Computed values

Mo1 Se4 Tl2 (space group Pnma) by r2SCAN+rVV10 -> net spin moment 0.0 μB/atom
Cr1 Ge4 Mo1 (space group F222) by PBEsol -> net spin moment 0.0 μB/atom
La3Ru7 (space group P-6) by r2SCAN -> net spin moment 0.0 μB/atom
Ag1 Li12 O29 Si6 Ti5 (space group Cmm2) by r2SCAN (remark: the magnetic order is undecided) -> net spin moment 0.0 μB/atom